Calculated properties

monoclinic K4PdPtS4 (space group Cm) by DFT (r2SCAN) => mean distance from Pd to its 4 nearest neighbours 2.383 Å, mean distance from Pt to its 4 nearest neighbours 2.374 Å
La2NiPd3As4 (space group C222) by DFT (r2SCAN) => mean distance from Pd to its 4 nearest neighbours 2.540 Å